compound  symmetry  system  functional  remark  specific surface energy [J/m2]  experimental value
PbCl2-type ytterbium(II) hydride  -  (1 1 0) surface plane, 7.4-Å-thick slab  MACE-MPA-0+D3(BJ) (machine-learned potential)  -  1.3  -
monoclinic KO3Cl  #11  (0 1 0) surface plane, 16.8-Å-thick slab  r²SCAN+D3(BJ)  doubtful: it includes the strain energy of another functional's geometry  0.3  -
AgCuIn4  #97  (1 0 0) surface plane, 6.8-Å-thick slab  PBEsol  -  0.7  -
TiVSi4  #38  (0 1 0) surface plane, 5.2-Å-thick slab  PET-OMAD-S (machine-learned potential)  -  2.1  -
wolframite-type scandium orthotantalate  #13  (0 0 1) surface plane, 10.2-Å-thick slab  MACE-MPA-0+D3(BJ) (machine-learned potential)  -  1.6  -
Ag2CO3  P21/m  (001) surface, 15.0 Å film  PW91  doubtful: it includes the strain energy of another functional's geometry  0.4  -
gamma-P3N5  Imm2  (100) surface, 3.9 Å film  LAK  doubtful: it includes the strain energy of another functional's geometry  2.9  -
CoPd2Ni  #47  (1 1 0) surface plane, 8.5-Å-thick slab  r2SCAN  doubtful: it includes the strain energy of another functional's geometry  1.6  -
Ba2CuO3  #71  (0 0 1) surface plane, 19.5-Å-thick slab  LDA+U  doubtful: it includes the strain energy of another functional's geometry  0.6  -
copper  -  (0 0 1) surface plane, 7.3-Å-thick slab  EAM (force field)  -  1.3  Cu (fcc, Fm-3m): mean surface energy = 1.7 J/m²
PdNiIn3  #156  (11-20) surface plane, 8.9-Å-thick slab  PBEsol  -  1.0  -
Ta2WCo9  #166  (0001) surface plane, 12.3-Å-thick slab  EAM (force field)  -  2.1  -
antifluorite diiridium phosphide  -  (1 1 1) surface plane, 16.1-Å-thick slab  PET-OMat-S (machine-learned potential)  -  1.9  -
RuPt  P-6m2  (11-20) surface, 8.2 Å film  PBEsol  -  2.7  -
ordered Hf0.5Ti0.5O2  #7  (0 1 0) surface plane, 15.8-Å-thick slab  optB88-vdW  doubtful: it includes the strain energy of another functional's geometry  1.0  -
alpha-Al2O3  R-3c  (10-11) surface, 9.9 Å film  PBEsol  doubtful: it includes the strain energy of another functional's geometry  2.4  Al2O3 (R-3c): mean surface energy = 1 J/m² (from equilibrium with liquid nickel, sessile drop)
LiC  Immm  (010) surface, 16.9 Å film  PBEsol+D3  doubtful: it includes the strain energy of another functional's geometry  1.2  -
Sc5InN6  C2/m  (100) surface, 9.5 Å film  PBEsol  -  2.8  -
Ta2VC3  #71  (0 1 0) surface plane, 8.7-Å-thick slab  r2SCAN  -  1.5  -
HfTa2NbC4  #12  (0 1 0) surface plane, 6.3-Å-thick slab  PBEsol  -  3.6  -
ordered Zr0.5Ti0.5O2  #31  (1 0 0) surface plane, 7.8-Å-thick slab  rigid-ion Morse (force field)  -  0.9  -
PbSiO4  Pmn21  (100) surface, 4.5 Å film  MACE-MPA-0+D3(BJ) (machine-learned potential)  -  0.9  -
MoP2  Cmc21  (100) surface, 9.4 Å film  SevenNet-l3i5 (machine-learned potential)  -  1.6  -
antifluorite dilithium sulfide  -  (1 1 0) surface plane, 6.0-Å-thick slab  r2SCAN  -  0.6  -
4H-metallic silver  -  (0001) surface plane, 4.7-Å-thick slab  SCC-DFTB (tight binding)  -  1.0  Ag (Fm-3m): mean surface energy = 1.14 J/m² (crystal-vapor)
Ti2CrN3  #71  (0 0 1) surface plane, 4.4-Å-thick slab  PET-OMat-S (machine-learned potential)  -  2.6  -
Al2NP  R3m  (11-20) surface, 6.9 Å film  PET-OMat-S+D3(BJ) (machine-learned potential)  -  0.8  -
ordered Hf0.75Ti0.25O2  #71  (0 0 1) surface plane, 10.0-Å-thick slab  MACE-MPA-0 (machine-learned potential)  -  0.9  -
potassium hexafluoroplatinate  #164  (10-10) surface plane, 15.3-Å-thick slab  PET-MAD-S 1.6 (machine-learned potential)  -  0.3  -
Al3InP2Sb2  #8  (0 1 0) surface plane, 8.4-Å-thick slab  PBEsol  doubtful: it includes the strain energy of another functional's geometry  0.7  -
Ti2CN  R-3m  (10-10) surface, 4.3 Å film  PET-OMat-S (machine-learned potential)  -  3.1  -
Nb2CN  #164  (10-10) surface plane, 7.8-Å-thick slab  LDA (VWN)  doubtful: it includes the strain energy of another functional's geometry  2.8  -